First-principles data

We ran DFT-HSE06 on tetragonal IrNdSi<sub>3</sub> (I4mm, no. 107) and found that its Seebeck tensor component S<sub>aa</sub> at 300 K without doping is 4 μV/K, its Seebeck tensor component S<sub>aa</sub> at 600 K without doping is 6 μV/K, its Seebeck tensor component S<sub>aa</sub> at 900 K without doping is 6 μV/K, its intrinsic Seebeck coefficient along the c axis at 300 K is 5 μV/K, its intrinsic Seebeck coefficient along the c axis at 600 K is 9 μV/K and its intrinsic Seebeck coefficient along the c axis at 900 K is 13 μV/K.

We ran HSE06 with spin–orbit coupling on trigonal GeAs<sub>4</sub>Se<sub>7</sub> (P-3m1, no. 164) and found that its Seebeck tensor component S<sub>aa</sub> at 600 K without doping is -289 μV/K and its Seebeck tensor component S<sub>aa</sub> at 900 K without doping is -186 μV/K.